Simulation summary

When SrIn₆Al (space group Fm3̄m) is calculated with PBEsol, the energy of formation is -0.08 eV per atom.